Simulation summary

α-cristobalite SiO2(101) with 4.9 single silanols per nm², band of the bend of OH bonded to Si (mixed with the C-C stretch of CH3 bonded to C; the lower in wavenumber of 2 such; 2 modes per cell) at the reacting site after the step O-SiMe3* + SiH2(NEt2)2 → O-SiH2(NEt2)* + SiMe3(NEt2) (earlier: SiMe3(NMe2) binds at O-H and loses NMe2 as HNMe2), 1.6 nm² cell
functional: rev-vdW-DF2
remark: such values missed their lab check in r2SCAN+rVV10; the product may have lower forms
intensity-weighted harmonic frequency ΣI_iω_i/ΣI_i: 1019 cm⁻¹